When S at the W(001)/TiN(001) coincidence interface (most stable site, solute coverage 1 atom per 0.80 nm², 8:9 coincidence cell, 45° rotation, TiN strained -0.2% and -0.2%) is calculated with r2SCAN (remark: an idealized interface, with no sites tried inside the TiN), the smallest S-W spacing around the S solute is 2.47 Å, the smallest S-Ti spacing around the S solute is 2.62 Å, the smallest S-N spacing around the S solute is 2.96 Å, the Bader charge of the sulfur solute is -1.14 e and the site volume of the S solute from Voronoi tessellation is 16.0 Å3.